Computed values

## bulk diffusion of Cr in Cu
DFT-PBEsol results
remark: the same calculation in r2SCAN missed its lab check
diffusion barrier of the Cr_CuV_Cu pair: 0.76 eV